Calculations on Cu2AuAsSe3S in Cm, #8 (-1.5% strain applied along the [001] axis) with DFT-PBE yield a cell parameter a of 8.213 Å, a unit cell dimension b of 8.032 Å, a unit cell dimension c of 5.490 Å, a calculated density of 6.127 g/cm^3, an average distance from each atom to its closest neighbor of 2.371 Å and a d_min(S–first shell) of 2.289 Å.

With optB86b-vdW+U, we obtain for V2BiTaLi4O12 in R3, #146 ((0001) biaxial strain, ε = +2.4%) (remark: doubtful: it includes the strain energy of another functional's geometry) an energy difference ΔE with respect to the unstrained lattice of 5.741 meV atom⁻¹.

Calculations on SnZnLi2S4 in I-4, #82 with SevenNet-0 (machine-learned potential) yield a wavenumber of the lowest-lying optical phonon at the Brillouin zone centre (negative if imaginary) of 94.01 cm-1.

Calculations on MoCaS2Cl in I-4m2, #119 (-3% strain applied along the [100] axis) with PET-OMAD-S (machine-learned potential) yield an energy difference ΔE with respect to the unstrained lattice of 4.389 meV atom⁻¹ and a uniaxial tensile stress (negative in compression) of -1.881 GPa.

With rigid-ion Morse (force field), we obtain for ZnMg3O4 in Imm2, #44 (+2% strain applied along the [100] axis) an average volume per atom of 11.2 Å3/atom.

Calculations on Os2LuSi2 in I4/mmm, #139 (under biaxial strain of +3% in the (100) plane, other dimensions fixed) with DFT-PBEsol yield a mean density of states in a window of roughly ±0.2 eV centred on EF of 0.622 states/eV per atom, an energy difference ΔE with respect to the unstrained lattice of 36.44 meV atom⁻¹ and a mean in-plane stress σ∥ (positive = tensile) of 11.25 GPa.

With PET-MAD-S 1.6+D3(BJ) (machine-learned potential), we obtain for β-GaS in P63/mmc (+1.5% biaxial strain in the (0001) plane) a wavenumber of the lowest-lying optical phonon at the Brillouin zone centre (negative if imaginary) of 24.77 cm-1.

Calculations on MnZnSeTe in R-3m, #166 (ferromagnetic order) with DFT (r2SCAN) (remark: doubtful: it includes the strain energy of another functional's geometry) yield a ΔHf of -0.38 eV per atom.